Computed values

ScBC [P63/mmc, No. 194] was studied in DFT-r2SCAN, where its elongation of the equilibrium morphology equals 1.09, its flatness of the equilibrium crystal shape equals 1, its average surface energy γ_avg of the Wulff particle equals 2.01 J m⁻², its E_f of a 5 nm nanoparticle equals -0.517 eV per atom and its Wadell sphericity of the Wulff polyhedron equals 0.95.
Within DFT-HSE06, AgAuTeS3 [P21/m] is found to have a computed Eg (direct) of 1.36 eV and a computed energy gap including spin-orbit interaction of 0.52 eV.
Within DFT-r2SCAN, Sc4NiAg3 [P4/mmm, No. 123] is found to have a magnetic moment of 0.00 μB per atom.
Within DFT-r2SCAN, the (010) surface of TiO2-II [Pbcn] is found to have a surface energy σ of 1.11 J m⁻². When TiO2 (rutile, P42/mnm) is measured, the mean surface energy is 2.2 J/m² (anhydrous surface).